Calculated properties

Crystal & Symmetry & Case & Method & Remark & Result \\
\hline
tetragonal zircon BiVO4 & I41/amd, tetragonal & - & r²SCAN & - & calculated smallest direct gap 2.849 eV \\
Ca2MgSnN & P4/mmm, tetragonal & - & MACE-MPA-0 (machine-learned potential) & - & formation energy -0.71 eV/atom \\
Mo3In & Cmmm, orthorhombic & at the lattice parameters of Nb3In & LAK & - & density of states within about 0.2 eV of the Fermi level 0.642 states/eV per atom; mean Fermi velocity 4.769 10⁵ m/s \\
ordered W0.625Mo0.375 & P-4m2, tetragonal & - & HSE & doubtful & density of states within about 0.2 eV of the Fermi level 0.280 states/eV per atom \\